At the AMSET, without screening, in r2SCAN with spin-orbit coupling level, Ga$_2$Te$_5$ (space group I4/m, tetragonal) (temperature: 600, carriers: holes, doping: 19) shows a Seebeck coefficient with 10¹⁹ holes per cm³ at 600 K by AMSET of 485 μV/K. According to AMSET without the carriers' screening of phonons (r2SCAN's bands fitted to HSE06's, with spin-orbit coupling), AlGaAuAgTe$_4$ (space group I$\bar{4}$, tetragonal) (temperature: 600, bands: hse06, carriers: holes, doping: 19) has a Seebeck coefficient with 10¹⁹ holes per cm³ at 600 K by AMSET of 329 μV/K, a peak power factor with holes at 600 K by AMSET of 15.4 μW/(cm K²), a peak power factor with holes at 600 K by AMSET along the best axis of 15.6 μW/(cm K²), a ratio of the best axis's peak power factor with holes at 600 K by AMSET to the worst axis's at that doping of 1.0 and a peak figure of merit with holes at 600 K for an assumed lattice of 0.53.